Within LDA, B<sub>4</sub>PBiSb<sub>2</sub> (space group R3m, No. 160) (remark: doubtful: it includes the strain energy of another functional's geometry) is found to have a formation energy of 0.44 eV per atom. Within r²SCAN, TiSi<sub>2</sub>C<sub>3</sub> (space group Imm2, No. 44) is found to have a formation energy of -0.24 eV per atom. InGa<sub>3</sub>As<sub>3</sub>Sb (space group Pm, No. 6) was studied in PBEsol, where its formation energy equals -0.20 eV per atom. Within PET-MAD-S 1.6 (machine-learned potential), AlBNSb (space group Pmm2, No. 25) is found to have a formation energy of 0.01 eV per atom. MnFeNiGa (space group F-43m, No. 216) was studied in r²SCAN, where its formation energy equals -0.16 eV per atom. NbV<sub>2</sub>Al<sub>3</sub> (space group C2/m, No. 12) was studied in PET-OMat-S (machine-learned potential), where its formation energy equals -0.24 eV per atom. TiCuZnGa (space group Pmmm, No. 47) was studied in PET-OMat-S (machine-learned potential), where its formation energy equals -0.26 eV per atom. Within optB88-vdW, TiSn<sub>2</sub>Se<sub>6</sub> (space group C2/m, No. 12) (remark: doubtful: it includes the strain energy of another functional's geometry) is found to have a formation energy of -0.51 eV per atom. Within SOGGA, Hg<sub>4</sub>S<sub>3</sub>Te (space group Pmn2<sub>1</sub>, No. 31) is found to have a formation energy of -0.14 eV per atom. SnAs<sub>2</sub>Te<sub>4</sub> (space group R-3m, No. 166) was studied in r²SCAN (remark: doubtful: it includes the strain energy of another functional's geometry), where its formation energy equals -0.05 eV per atom. Sr3Bi2 (space group P-3m1) was studied in PBEsol, where its formation energy equals -0.91 eV per atom. BSeF (space group Amm2, No. 38) was studied in PET-MAD-S 1.6+D3(BJ) (machine-learned potential), where its formation energy equals -1.37 eV per atom.